Task: estimate the r2SCAN+rVV10 result for tetrakis(ethylmethylamido)hafnium adsorbed on a full inhibitor layer of bis(dimethylamino)dimethylsilane (bound by SiMe2(NMe2)2 + H* → SiC4H12N* + C2H7N; 2.1 per nm²), less one molecule per cell, on amorphous SiO2 with 4.1×10¹⁴ OH/cm² (supercell area of 1.45 nm²) (remark: one patch of a glass that a learned potential made; the reference layer relaxed to a lower form; the slab has a lower form).
Answer: closest H···O contact, H of the molecule to O of the surface 2.51 Å, height of the precursor Hf atom above the topmost heavy atom of the undisturbed layer 1.3 Å and adsorbate net charge from Bader analysis 0.01 e